Computed values

Crystal; Symmetry; System; Theory; Remark; Result
gas-phase dissociative ionization e⁻ + SiMe3(SMe) → SiMe3 + SMe⁺ (rearranged) + 2 e⁻; -; -; B2GP-PLYP-D3(BJ)//ωB97X-D3(BJ); not checked against measurements; reaction threshold energy from thermochemistry at 0 K 11.71 eV
HNMe2 adsorbed on fluorinated rutile GeO2(110), with 5.6 terminal F and 5.6 bridging F per nm²; -; coverage 0.93 per nm², intact; r2SCAN+rVV10; "not checked against measurements; the gap nearly closes, so it's sensitive to the cell and method; depends on the slab's thickness"; electronic adsorption energy ΔE_ads, exothermic negative -0.67 eV
zinc-blende SiGe; -; silver-for-silicon substitution, an ordered alloy, net spin 2 μB at charge +1 and 1 μB at charge 0; HISS; "the spin is unsure; from an extrapolated curve; such barriers missed their lab check, and real ones can be far lower"; Eb,p (classical, CC diagram, q = 0 before capture) 0.12 eV
gas-phase dissociation Mn(EtCp)(OH) → Mn(OH) + EtCp; -; -; ωB97M-V//ωB97X-D3(BJ); not checked against measurements; bond dissociation energy at 0 K 3.28 eV
Br-adsorbed Si(111) (θ = 2.6 Br/nm², clean starting surface: 2×2 with adatoms and rest atoms); -; reaction Br(g) → Br(surface), 1.53 nm² cell; RPBE//r2SCAN+rVV10; r2SCAN+rVV10 missed its lab check on metals; coverage-averaged reaction energy, 0 → this coverage -3.08 eV
amorphous SiO2 sandwiched between Mo(110) electrodes with 1.8 additional O atoms/nm²; -; "interstitial B (1.7 Å into the amorphous SiO2 from the electrode's outer plane; nearest its centre are B at 0.0 Å, O at 1.4 Å and O at 1.4 Å) in a stack"; PBEsol on r2SCAN geometries; "atoms' shifts narrowly missed their lab check; one small model of the interface; the stack has a lower, rebuilt form; includes a wider rearrangement of the stack"; "Si 2p ΔBE due to the defect (initial state, single atom, r = 2.9 Å from the defect centre) 0.67 eV; Mo 3d ΔBE due to the defect (initial state, single atom, r = 3.1 Å from the defect centre) 0.07 eV; O 1s ΔBE due to the defect (initial state, single atom, r = 3.4 Å from the defect centre) 0.46 eV; initial-state contribution to the defect-induced O 1s binding-energy shift ΔEB of an individual atom 3.6 Å from the defect center (algebraically lower of 2 distinct shifts at that distance) -0.15 eV; initial-state contribution to the defect-induced O 1s binding-energy shift ΔEB of an individual atom 3.6 Å from the defect center (algebraically higher of 2 distinct shifts at that distance) 0.41 eV; initial-state contribution to the defect-induced O 1s binding-energy shift ΔEB of an individual atom 3.7 Å from the defect center (algebraically lower of 2 distinct shifts at that distance) 0.07 eV"
amorphous In-Ga-Zn-O (In:Ga:Zn = 2:3:1); -; "O atom (neighbours Zn at 1.91 Å (which has 4 O), In at 2.09 Å (5 O), In at 2.11 Å (5 O); 2.46 Å from the defect) at an O vacancy (charge 0; the missing O was bonded to 2 In and 1 Ga; nearest metals Ga at 1.5 Å, In at 1.7 Å, In at 2.5 Å, Ga at 2.8 Å and Zn at 3.1 Å)"; LAK ΔSCF on r2SCAN geometries; "not checked against measurements; a learned potential made the glass"; O 1s core-level shift (CLS) from the mean O binding energy in the pristine film -0.06 eV
hydroxylated (001) face of monoclinic-phase HfO2 bearing 7.6 bridging OH groups per square nanometer; -; "N atom (in C12H29N3Ta; bonded to C and Ta) of the adsorbed product of the step O-H* + Ta(NtBu)(NEt2)3 → O-Ta(NtBu)(NEt2)2* + HNEt2, coverage 0.95 per nm²"; PBEsol ΔSCF on r2SCAN+rVV10 geometries; "its lab check passed, but had no case like this; the product may have lower forms"; BE(N 1s) relative to E_vac of the surface prior to adsorption (single-line experimental calibration) 401.61 eV
HfSiO4; I41/amd; Si on Hf's site next to a vacancy of O, charge 0, atom: O with 2 Si at 1.67 to 1.71 Å and 1 Hf at 2.19 Å, 1.7 Å from the defect; PBEsol ΔSCF on r2SCAN geometries; such values missed their lab check; O 1s core-level shift relative to the perfect crystal 1.40 eV
Sc-doped tetragonal (P42/nmc) ZrO2 with Sc on 12.5% of cation sites and compensating vacancies on 3.12% of O sites; -; clamped to the polar phase's (111) plane at -2% biaxial strain, in its own lowest orientation, one quasi-random Zr28Sc4O62 cell; LDA; not checked against measurements; calculated band gap Eg (counting any defect levels) 3.8 eV
amorphous In-Ga-Zn-O (In:Ga:Zn = 10:1:1); -; O atom (bonded to 4 In at 2.15 to 2.26 Å), defect-free, quenched sample 5; r2SCAN with semicore states; "such values missed their lab check; a learned potential made the glass"; ¹⁷O QCC (C_Q) -1.36 MHz
amorphous In-Ga-Zn-O (In:Ga:Zn = 3:2:1); -; "O atom (bonded to 2 In and 1 Ga; 3.00 Å from the defect) at an O vacancy (charge +2; the missing O was bonded to 3 In and 1 Ga; nearest metals In at 2.3 Å, In at 2.4 Å, Ga at 2.4 Å, In at 2.5 Å and Ga at 3.7 Å)"; r2SCAN; "such values missed their lab check; a learned potential made the glass"; "¹⁷O QCC (C_Q) 5.20 MHz; EFG asymmetry parameter η 0.48"